Relaxed structures from a DFT study of ZnEt2 adsorbed on Ge(111), with one Cl on each top Ge atom

They can include metastable forms and reference structures, such as a clean host or a free molecule. Learned potentials proposed many of the starting structures, and made any amorphous part.

A slab (C4Cl9Ge54H19Zn), relaxed in r2SCAN+rVV10 with the first 27 atoms held:
87
Lattice="11.9997 0 0 -5.9999 10.3921 0 0 0 35" pbc="T T F"
H 0 0 5
H 4 0 5
H 8 0 5
H -2 3.464 5
H 2 3.464 5
H 6 3.464 5
H -4 6.928 5
H 0 6.928 5
H 4 6.928 5
Ge 0 0 6.541
Ge 4 0 6.541
Ge 8 0 6.541
Ge -2 3.464 6.541
Ge 2 3.464 6.541
Ge 6 3.464 6.541
Ge -4 6.928 6.541
Ge 0 6.928 6.541
Ge 4 6.928 6.541
Ge 0 2.309 7.357
Ge 4 2.309 7.357
Ge 8 2.309 7.357
Ge -2 5.773 7.357
Ge 2 5.773 7.357
Ge 6 5.773 7.357
Ge -4 9.237 7.357
Ge 0 9.237 7.357
Ge 4 9.237 7.357
Ge 0.003 2.308 9.793
Ge 4.004 2.308 9.793
Ge 8.003 2.307 9.794
Ge -1.996 5.772 9.793
Ge 2.004 5.772 9.793
Ge 6.003 5.772 9.793
Ge -3.996 9.237 9.793
Ge 0.003 9.237 9.793
Ge 4.004 9.237 9.793
Ge 2.005 1.153 10.614
Ge 6.005 1.153 10.617
Ge 10.005 1.153 10.617
Ge 0.005 4.616 10.613
Ge 4.005 4.617 10.614
Ge 8.005 4.615 10.612
Ge -1.995 8.081 10.612
Ge 2.006 8.082 10.611
Ge 6.006 8.081 10.614
Ge 2.007 1.155 13.062
Ge 6.006 1.153 13.068
Ge 10.007 1.153 13.067
Ge 0.008 4.618 13.061
Ge 4.006 4.619 13.062
Ge 8.007 4.612 13.06
Ge -1.99 8.081 13.06
Ge 2.008 8.083 13.058
Ge 6.006 8.081 13.062
Ge -1.99 3.463 13.842
Ge 2.009 3.463 13.842
Ge 6.007 3.463 13.843
Ge -3.99 6.922 13.829
Ge 0.012 6.927 13.835
Ge 4.007 6.927 13.839
Ge -5.989 10.39 13.84
Ge -1.994 10.389 13.841
Ge 2.008 10.389 13.844
Cl -1.987 3.471 15.998
Cl 2.012 3.465 15.997
Cl 6.011 3.469 15.998
Cl -3.981 6.908 15.994
Cl 0.013 6.927 15.987
Cl 4.019 6.928 15.991
Cl -5.978 10.385 15.996
Cl -1.999 10.376 15.997
Cl 2.012 10.381 15.998
H -1.583 8.303 18.132
H 5.795 8.313 18.103
H -1.744 5.763 18.234
H 5.923 5.777 18.201
C -1.969 7.794 19.022
C 6.167 7.802 18.997
Zn -3.9 7.857 18.981
H -0.322 6.343 19.09
C -1.418 6.363 19.087
H 4.507 6.367 19.06
C 5.603 6.376 19.057
H 5.803 8.386 19.85
H -1.61 8.374 19.878
H -1.747 5.842 19.989
H 5.927 5.848 19.957

A slab (C4Cl9Ge54H19Zn), relaxed in r2SCAN+rVV10 with the first 27 atoms held:
87
Lattice="11.9997 0 0 -5.9999 10.3921 0 0 0 35" pbc="T T F"
H 0 0 5
H 4 0 5
H 8 0 5
H -2 3.464 5
H 2 3.464 5
H 6 3.464 5
H -4 6.928 5
H 0 6.928 5
H 4 6.928 5
Ge 0 0 6.541
Ge 4 0 6.541
Ge 8 0 6.541
Ge -2 3.464 6.541
Ge 2 3.464 6.541
Ge 6 3.464 6.541
Ge -4 6.928 6.541
Ge 0 6.928 6.541
Ge 4 6.928 6.541
Ge 0 2.309 7.357
Ge 4 2.309 7.357
Ge 8 2.309 7.357
Ge -2 5.773 7.357
Ge 2 5.773 7.357
Ge 6 5.773 7.357
Ge -4 9.237 7.357
Ge 0 9.237 7.357
Ge 4 9.237 7.357
Ge 0.003 2.306 9.793
Ge 4.003 2.307 9.793
Ge 8.003 2.307 9.793
Ge -1.997 5.772 9.793
Ge 2.003 5.771 9.793
Ge 6.003 5.771 9.793
Ge -3.997 9.237 9.793
Ge 0.003 9.235 9.793
Ge 4.003 9.236 9.793
Ge 2.005 1.153 10.617
Ge 6.005 1.151 10.613
Ge 10.004 1.151 10.615
Ge 0.004 4.615 10.611
Ge 4.004 4.616 10.612
Ge 8.005 4.616 10.613
Ge -1.996 8.08 10.613
Ge 2.005 8.08 10.612
Ge 6.005 8.08 10.613
Ge 6.006 1.149 13.061
Ge 2.007 1.151 13.068
Ge 10.005 1.151 13.064
Ge 0.005 4.613 13.058
Ge 4.007 4.612 13.059
Ge 8.006 4.615 13.06
Ge -1.996 8.08 13.061
Ge 2.004 8.08 13.06
Ge 6.008 8.08 13.061
Ge -1.993 3.46 13.841
Ge 2.007 3.462 13.84
Ge 6.009 3.457 13.836
Ge -3.992 6.922 13.841
Ge 0.005 6.921 13.832
Ge 4.008 6.923 13.828
Ge -5.993 10.387 13.842
Ge -1.991 10.387 13.844
Ge 2.007 10.387 13.841
Cl -1.989 3.46 15.995
Cl 2.015 3.476 15.997
Cl 6.013 3.462 15.988
Cl -3.99 6.917 15.995
Cl 0.006 6.916 15.985
Cl 4.015 6.916 15.992
Cl -5.99 10.381 15.997
Cl -1.981 10.384 15.998
Cl 2.008 10.376 15.995
H 1.711 8.188 17.994
H 4.066 4.18 18.11
H 5.979 5.853 18.118
H -0.113 6.624 18.895
H 6.412 4.402 19.01
C 4.258 4.814 18.982
C 5.726 5.256 18.997
Zn 2.996 6.279 18.958
C 1.759 7.763 19.001
C 0.349 7.414 19.494
H -0.324 8.277 19.457
H 2.189 8.549 19.633
H 4.046 4.189 19.857
H 5.959 5.864 19.875
H 0.359 7.059 20.527

A slab (C4Cl9Ge54H19Zn), relaxed in r2SCAN+rVV10 with the first 27 atoms held:
87
Lattice="11.9997 0 0 -5.9999 10.3921 0 0 0 35" pbc="T T F"
H 0 0 5
H 4 0 5
H 8 0 5
H -2 3.464 5
H 2 3.464 5
H 6 3.464 5
H -4 6.928 5
H 0 6.928 5
H 4 6.928 5
Ge 0 0 6.541
Ge 4 0 6.541
Ge 8 0 6.541
Ge -2 3.464 6.541
Ge 2 3.464 6.541
Ge 6 3.464 6.541
Ge -4 6.928 6.541
Ge 0 6.928 6.541
Ge 4 6.928 6.541
Ge 0 2.309 7.357
Ge 4 2.309 7.357
Ge 8 2.309 7.357
Ge -2 5.773 7.357
Ge 2 5.773 7.357
Ge 6 5.773 7.357
Ge -4 9.237 7.357
Ge 0 9.237 7.357
Ge 4 9.237 7.357
Ge -0.001 2.31 9.795
Ge 4.002 2.306 9.792
Ge 8.002 2.308 9.794
Ge -1.998 5.771 9.794
Ge 2.002 5.77 9.794
Ge 6.003 5.771 9.793
Ge -3.996 9.236 9.792
Ge 0.003 9.235 9.793
Ge 4.003 9.236 9.794
Ge 2 1.154 10.611
Ge 6.005 1.151 10.614
Ge 10.002 1.151 10.619
Ge 0.003 4.618 10.621
Ge 4.005 4.613 10.611
Ge 8.004 4.616 10.617
Ge -1.995 8.078 10.614
Ge 2.004 8.08 10.614
Ge 6.007 8.08 10.611
Ge 10.003 1.15 13.071
Ge 2 1.154 13.057
Ge 6.004 1.151 13.062
Ge 0.005 4.618 13.073
Ge 4.006 4.611 13.057
Ge 8.005 4.615 13.067
Ge -1.994 8.079 13.062
Ge 2.008 8.076 13.062
Ge 6.009 8.08 13.057
Ge -1.994 3.459 13.847
Ge 2.008 3.46 13.844
Ge 6.007 3.458 13.843
Ge -3.992 6.925 13.844
Ge 0.008 6.929 13.849
Ge 4.014 6.919 13.826
Ge -5.993 10.386 13.842
Ge -2 10.391 13.826
Ge 2.003 10.383 13.844
Cl 3.993 0.004 15.977
Cl 6.006 3.448 15.997
Cl -1.992 3.455 16.002
Cl 2.019 3.461 15.998
Cl -3.986 6.929 15.998
Cl 4.031 6.912 15.977
Cl 0.022 6.95 16.01
Cl -5.991 10.375 15.996
Cl 1.993 10.367 16.007
H 5.986 1.101 18.011
H 3.975 9.199 18.002
H 2.706 7.014 18.41
H -1.261 9.294 18.41
C 5.522 0.851 18.967
H 4.546 1.348 18.985
H 4.919 8.078 18.972
C 3.999 8.673 18.958
Zn 1.076 8.767 19.116
C 2.75 7.807 19.165
C -0.598 9.728 19.167
H 6.13 1.314 19.748
H 4.097 9.431 19.738
H 2.81 7.29 20.129
H -1.075 9.515 20.131

A slab (C4Cl9Ge54H19Zn), relaxed in r2SCAN+rVV10 with the first 27 atoms held:
87
Lattice="11.9997 0 0 -5.9999 10.3921 0 0 0 35" pbc="T T F"
H 0 0 5
H 4 0 5
H 8 0 5
H -2 3.464 5
H 2 3.464 5
H 6 3.464 5
H -4 6.928 5
H 0 6.928 5
H 4 6.928 5
Ge 0 0 6.541
Ge 4 0 6.541
Ge 8 0 6.541
Ge -2 3.464 6.541
Ge 2 3.464 6.541
Ge 6 3.464 6.541
Ge -4 6.928 6.541
Ge 0 6.928 6.541
Ge 4 6.928 6.541
Ge 0 2.309 7.357
Ge 4 2.309 7.357
Ge 8 2.309 7.357
Ge -2 5.773 7.357
Ge 2 5.773 7.357
Ge 6 5.773 7.357
Ge -4 9.237 7.357
Ge 0 9.237 7.357
Ge 4 9.237 7.357
Ge 0.003 2.308 9.793
Ge 4.004 2.309 9.793
Ge 8.001 2.31 9.792
Ge -1.997 5.772 9.794
Ge 2.002 5.772 9.794
Ge 6.002 5.772 9.793
Ge -3.997 9.236 9.794
Ge 0.003 9.232 9.794
Ge 4.001 9.236 9.794
Ge 6.005 1.149 10.609
Ge 2.006 1.154 10.611
Ge 10.002 1.154 10.611
Ge 0.004 4.616 10.617
Ge 4.004 4.618 10.615
Ge 8.004 4.619 10.614
Ge -1.997 8.079 10.618
Ge 2.006 8.079 10.62
Ge 6.004 8.08 10.612
Ge 6.006 1.145 13.055
Ge 2.008 1.154 13.058
Ge 10.001 1.155 13.057
Ge 0.005 4.615 13.066
Ge 4.006 4.616 13.064
Ge 8.004 4.616 13.063
Ge -1.996 8.079 13.069
Ge 2.007 8.078 13.072
Ge 6.003 8.084 13.06
Ge 0.005 0.003 13.826
Ge -1.995 3.461 13.843
Ge 2.008 3.46 13.844
Ge 6.006 3.453 13.828
Ge 0.006 6.923 13.846
Ge 4.012 6.924 13.848
Ge 8 6.926 13.843
Ge -1.993 10.389 13.839
Ge 2.008 10.388 13.843
Cl 0.006 0.006 15.977
Cl 4.012 0 15.993
Cl 6.015 3.436 15.978
Cl 2.017 3.456 15.998
Cl 9.999 3.459 15.998
Cl 0.007 6.918 16.001
Cl 4.045 6.919 16.009
Cl 7.984 6.93 16.006
Cl 2.018 10.389 15.998
H 7.945 4.722 18.025
H -3.992 9.332 17.967
H 5.41 4.84 18.315
H 5.503 9.413 18.521
H 1.608 0.317 18.983
H 7.349 3.358 18.958
C 7.449 4.449 18.959
C -4.375 9.614 18.95
C 6.094 5.151 19.112
Zn 6.17 7.081 19.116
C 6.243 9.007 19.221
H -3.638 9.283 19.687
H 8.132 4.706 19.771
H 5.617 4.837 20.048
H 5.894 9.303 20.217

A slab (C4Cl9Ge54H19Zn), relaxed in r2SCAN+rVV10 with the first 27 atoms held:
87
Lattice="11.9997 0 0 -5.9999 10.3921 0 0 0 35" pbc="T T F"
H 0 0 5
H 4 0 5
H 8 0 5
H -2 3.464 5
H 2 3.464 5
H 6 3.464 5
H -4 6.928 5
H 0 6.928 5
H 4 6.928 5
Ge 0 0 6.541
Ge 4 0 6.541
Ge 8 0 6.541
Ge -2 3.464 6.541
Ge 2 3.464 6.541
Ge 6 3.464 6.541
Ge -4 6.928 6.541
Ge 0 6.928 6.541
Ge 4 6.928 6.541
Ge 0 2.309 7.357
Ge 4 2.309 7.357
Ge 8 2.309 7.357
Ge -2 5.773 7.357
Ge 2 5.773 7.357
Ge 6 5.773 7.357
Ge -4 9.237 7.357
Ge 0 9.237 7.357
Ge 4 9.237 7.357
Ge 0.002 2.309 9.791
Ge 4.004 2.308 9.785
Ge 8.002 2.309 9.79
Ge -1.998 5.773 9.792
Ge 2.005 5.775 9.793
Ge 6.001 5.78 9.796
Ge -4.009 9.225 9.8
Ge 0.011 9.225 9.797
Ge 4.004 9.234 9.797
Ge 2.007 1.149 10.591
Ge 6.003 1.146 10.593
Ge 10.003 1.153 10.609
Ge 0.005 4.618 10.609
Ge 4.005 4.614 10.601
Ge 8.003 4.618 10.608
Ge -1.996 8.081 10.614
Ge 2.016 8.077 10.638
Ge 5.991 8.078 10.659
Ge 2.015 1.144 13.03
Ge 6.002 1.15 13.032
Ge 4.011 4.657 13.037
Ge 10.004 1.156 13.057
Ge 0.007 4.619 13.057
Ge 8.004 4.617 13.054
Ge -1.99 8.079 13.064
Ge 2.062 8.059 13.094
Ge 5.962 8.06 13.128
Ge 0.016 0.012 13.822
Ge -1.994 3.466 13.832
Ge 2.025 3.457 13.785
Ge 5.997 3.457 13.804
Ge -3.994 6.927 13.833
Ge 0.025 6.934 13.823
Ge -1.988 10.39 13.833
Ge 1.997 10.39 13.814
Ge 4.005 6.888 14.018
Cl 4.007 0.03 15.985
Cl 7.94 0.078 15.977
Cl 0.082 0.185 15.978
Cl 2.013 3.445 15.966
Cl 6 3.401 15.965
Cl -2.001 3.481 15.991
C 3.91 6.562 15.967
Cl 0.027 6.924 15.992
Cl 8.012 6.893 15.999
H 4.525 5.671 16.118
H 2.868 6.269 16.12
H 3.748 8.598 16.721
H 5.384 7.932 16.771
C 4.328 7.691 16.887
H 4.171 7.386 17.926
H 0.034 4.392 18.035
H 1.937 6.06 18.216
Zn 2.986 3.919 18.911
Cl 4.356 2.34 18.964
C 0.263 4.903 18.97
C 1.724 5.357 19.027
H -0.415 5.759 19.044
H 0.016 4.223 19.787
H 1.927 5.892 19.96

A slab (C4Cl9Ge54H19Zn), relaxed in r2SCAN+rVV10 with the first 27 atoms held:
87
Lattice="11.9997 0 0 -5.9999 10.3921 0 0 0 35" pbc="T T F"
H 0 0 5
H 4 0 5
H 8 0 5
H -2 3.464 5
H 2 3.464 5
H 6 3.464 5
H -4 6.928 5
H 0 6.928 5
H 4 6.928 5
Ge 0 0 6.541
Ge 4 0 6.541
Ge 8 0 6.541
Ge -2 3.464 6.541
Ge 2 3.464 6.541
Ge 6 3.464 6.541
Ge -4 6.928 6.541
Ge 0 6.928 6.541
Ge 4 6.928 6.541
Ge 0 2.309 7.357
Ge 4 2.309 7.357
Ge 8 2.309 7.357
Ge -2 5.773 7.357
Ge 2 5.773 7.357
Ge 6 5.773 7.357
Ge -4 9.237 7.357
Ge 0 9.237 7.357
Ge 4 9.237 7.357
Ge 0 2.305 9.79
Ge 4.003 2.323 9.801
Ge 8.004 2.307 9.791
Ge -1.997 5.77 9.79
Ge 2.013 5.766 9.797
Ge 6 5.771 9.798
Ge -4.009 9.233 9.795
Ge 0.006 9.231 9.785
Ge 4.006 9.232 9.792
Ge 6.003 1.146 10.594
Ge 10.002 1.149 10.612
Ge 2.006 1.155 10.602
Ge 0.006 4.614 10.603
Ge 8.005 4.616 10.612
Ge -1.999 8.083 10.592
Ge 2.006 8.077 10.602
Ge 5.997 8.072 10.636
Ge 4.012 4.627 10.666
Ge 6.005 1.144 13.035
Ge 2.003 1.154 13.046
Ge 0.005 4.611 13.047
Ge -1.997 8.083 13.032
Ge 2.045 8.057 13.041
Ge 10.007 1.147 13.061
Ge 8.01 4.615 13.061
Ge 4.012 4.671 13.14
Ge 5.96 8.051 13.091
Ge 6.017 3.44 13.825
Ge -1.99 3.456 13.836
Ge 2.01 3.462 13.828
Ge -3.991 6.933 13.814
Ge 0.012 6.931 13.784
Ge -5.986 10.376 13.819
Ge -1.996 10.389 13.814
Ge 2.002 10.37 13.809
Ge 3.983 6.955 14.03
Cl 3.991 0.001 15.972
Cl 6.164 3.253 15.976
Cl -1.966 3.446 15.993
Cl 1.96 3.449 15.994
Cl -3.895 6.947 15.978
Cl -0.023 6.915 15.953
C 3.799 7.178 15.989
Cl 2.013 10.342 15.984
Cl -5.99 10.379 15.977
H 2.718 7.159 16.158
H 4.149 8.197 16.178
H 4.131 5.157 16.706
H 5.595 6.148 16.655
C 4.523 6.163 16.851
H 4.398 6.425 17.905
H -0.155 9.221 17.882
H 0.855 6.989 18.636
C -0.236 8.854 18.906
H -1.211 8.365 18.996
Cl 4.586 9.419 19.005
Zn 2.649 8.633 19.072
C 0.898 7.888 19.257
H -0.246 9.724 19.565
H 0.81 7.547 20.293
